Simulation summary

single gas-phase pair of neutral Sr and Hg atoms, lowest-lying state found, measured from the free-atom dissociation limit | scalar-relativistic LDA (remark: not checked against measurements) | pair potential V(r) at r = 2.4 Å: 1.658 eV | pair potential V(r) at r = 2.6 Å: 0.693 eV | pair potential V(r) at r = 2.8 Å: 0.173 eV | pair potential V(r) at r = 3 Å: -0.094 eV | pair potential V(r) at r = 3.25 Å: -0.234 eV | pair potential V(r) at r = 3.5 Å: -0.266 eV
wurtzite GaN (space group P63mc), Mg on Ga's site, charge 0, spin 1/2, about C1 symmetry, nucleus: Ga with 4 N at 1.94 to 1.95 Å, 4.85 Å from the atom with the most spin | r2SCAN on HSE06 geometries (remark: may not be the lowest state of this charge; the cell is far too small for this state; the isotropic part lacks core polarization; in a test radical the isotropic part was over 25% off the all-electron value) | ⁶⁹Ga isotropic hyperfine coupling: -20.5 MHz | ⁶⁹Ga anisotropic hyperfine parameter b (A∥ = a + 2b): 0.81 MHz